DFT results

Formula; Symmetry; Case; Theory; Remark; in-plane (basal) diffusion activation energy Q of Ti at 300 °C (net atomic transport, not tracer) [eV]; log10[D_Ti (cm² s⁻¹)] for net mass transport, not tracer diffusion, at 100 °C, ⊥ c; log10[D_Ti (cm² s⁻¹)] for net mass transport, not tracer diffusion, at 300 °C, ⊥ c; log10[D_Ti (cm² s⁻¹)] for net mass transport, not tracer diffusion, at 400 °C, ⊥ c
Ti5Si3; P63/mcm; 0.2 at.% excess Si; PBEsol + transition-state theory with r²SCAN vibrations; "the same calculation in r2SCAN missed its lab check on diffusion in compounds; a lower path may exist"; 5.03; -69.0; -45.3; -38.7